Task: estimate the RPBE on r²SCAN geometries result for Nb interstitial migration in NiSi [No. 62] (lattice parameters b < a < c) (remark: not checked against measurements).
Answer: energy of the true interstitial above the lowest form, where it takes a host atom's site 1.42 eV

Task: estimate the optB86b-vdW on r²SCAN geometries result for Ag interstitial migration in VN [No. 187] (remark: not checked against measurements).
Answer: energy of the true interstitial above the lowest form, where it takes a host atom's site 0.91 eV

Q: What does r²SCAN give for W migration by the interstitial mechanism in NbB2 [P6/mmm] (remark: not checked against measurements; the ideal crystal is unstable in this method)?
A: The energy of the true interstitial above the lowest form, where it takes a host atom's site is 1.16 eV.

Q: What does RPBE on r²SCAN geometries give for Ta interstitial migration in TiSi$_{2}$ [No. 70] (a is the shortest and c the longest lattice vector) (remark: not checked against measurements)?
A: The energy of the true interstitial above the lowest form, where it takes a host atom's site is 0.47 eV.